* ScInN2 [P3m1, #156], neutral O interstitial defect, periodic cell with 36 atoms: DFT-r2SCAN maximum displacement of a host atom from its unrelaxed position 0.674 Å
* IrCo2NiAl4 [P4/mmm, #123], Zn replacing Ni, substituted fraction x = 1/4: DFT (LDA) (remark: doubtful: it includes the strain energy of another functional's geometry) substitution energy 1.48 eV
* PbFI, Au substituting for Pb in a sheet, under +1.5% of biaxial strain in its plane, 1 in 8: DFT-PBE unit-cell edge length a 4.279 Å, vertical height h between the lowest and highest atoms 6.430 Å, average of the 4 shortest interatomic distances from the doping site 2.804 Å, relative variation of the area per atom 0.000 %
* NbMoS4 [Cm, #8], freestanding sheet, 1L: r2SCAN+D3(BJ) work function 6.18 eV